Task: estimate the r2SCAN with HSE06 band edges result for 4H-SiC(0001) with a FeNi overlayer (remark: this method failed its lab check).
Answer: electron injection barrier 1.44 eV and hole injection barrier 1.70 eV

Task: estimate the r²SCAN result for phosphorus replacing silicon at the interface of C54 TiSi<sub>2</sub>(311) on Si(111) (1.3 x 10^14 cm^-2) (remark: the contact is strongly strained; the reference site may not be converged; an idealized interface; this method failed its lab check).
Answer: dopant segregation energy (interface minus Si bulk) -0.97 eV, E<sub>seg</sub> (bulk C54-TiSi<sub>2</sub> → interface) -0.24 eV and dopant redistribution energy from Si bulk into C54-TiSi<sub>2</sub> bulk -0.73 eV